Calculated properties

We ran optB86b-vdW on a bilayer of MoSSe (Se-Mo-S from the bottom) on MoSSe (S-Mo-Se from the bottom) in AbA CbC stacking (sites lettered from the bottom, anions in capitals) (remark: not checked against measurements; sensitive to the choice of valence shells) and found that its energy measured from that of the AbA BaB registry is 27.36 meV per unit cell and its interlayer gap Δz between the interfacial atomic planes is 3.349 Å.